formula & system & functional & remark & result \\
\hline
aqueous cleavage of the Si-C bond of Si(OH)3-CH2OH (a cluster model of a low-k film, as made or after a plasma) by HF2⁻ & associative pathway, 3 additional explicit waters, etchant concentration 1 mol/L & ωB97M-V/C-PCM//B3LYP-D4 & this method missed its lab check; the change with temperature is unreliable; B3LYP-D4 and ωB97M-V disagree, so the saddle may be misplaced & log10 of the Eyring rate per bond in s⁻¹ (80 °C, 1 mol/L of etchant) -9.4 \\
H₃O⁺-assisted cleavage of the Al–O bond by HF in water for the AlF₂(H₂O)-OAl(OH)₂(H₂O) cluster model of Al₂O₃ & via initial addition of the incoming ligand to the metal, 1 M etchant as a preformed complex, 3 added explicit waters & PBE0-D3(BJ)/SMD//B3LYP-D4 & this method missed its lab check; the change with temperature is unreliable; the metal has fewer neighbors than in many solids, so may react far more easily than its film; the metal may hold too few waters; ωB97M-V's barriers on metals are below measured ones; forms with a further bridge, which can be much lower, were left out & log10 of the Eyring rate per bond in s⁻¹ (80 °C, 1 mol/L of preassociated etchant) 7.0 \\
the aqueous cleavage of the Hf-O bond of Hf(OH)3-OSi(OH)3 (a cluster model of a silicate of Hf) by HF2⁻ & 3 further explicit waters, etchant at 1 mol/L, a path on which the metal first binds the new group & LC-ωPBE-D3(BJ)/SMD//B3LYP-D4 & this method missed its lab check; the change with temperature is unreliable; rough, as its top isn't a saddle; the metal has fewer neighbors than in many solids, so may react far more easily than its film; the metal may hold too few waters; ωB97M-V's barriers on metals are below measured ones; forms with a further bridge, which can be much lower, were left out & log10 of the Eyring rate per bond in s⁻¹ (80 °C, 1 mol/L of etchant) 4.1 \\
the aqueous cleavage of the Si-O bond of Si(OSiH3)2Cl-OSiH3 (a cluster model of SiO2) by water & 3 further explicit waters, in pure water, associative path & r2SCAN-D4/SMD//B3LYP-D4 & this method missed its lab check; the change with temperature is unreliable & log10 of the Eyring rate per bond in s⁻¹ (80 °C, in pure water) 2.6; log10 of the Eyring rate per bond in s⁻¹ (160 °C, in pure water) 2.7 \\